Simulation summary

Q: What does r2SCAN+rVV10 give for LaY6Te8 in No. 225?
A: The free-carrier plasma frequency is 3.85 eV, the vF,rms is 6.32 ×10⁵ m/s and the interconnect figure of merit ρλ is 22.2 ×10⁻¹⁶ Ω m².

Q: What does r2SCAN give for LuInO3 in Pnma?
A: The lutetium 5d occupation number per atom is 1.2, the mean energy of the filled lutetium 5d states measured from the valence band edge is -2.57 eV, the lutetium 4f occupation number per atom is 14, the mean energy of the filled lutetium 4f states measured from the valence band edge is -1.97 eV, the indium 5s occupation number per atom is 0.5 and the mean energy of the filled indium 5s states measured from the valence band edge is -4.83 eV.

Q: What does r2SCAN give for Rb2CuAsO4 in No. 11?
A: The mean Bader atomic volume of rubidium is 26.5 Å³, the mean Bader atomic volume of copper is 19.8 Å³, the mean Bader atomic volume of arsenic is 7.9 Å³ and the mean Bader atomic volume of oxygen is 17.6 Å³.

Q: What does r2SCAN give for Hf2PS in R3m?
A: The resistivity–mean free path product along the worst axis is 14.8 ×10⁻¹⁶ Ω m².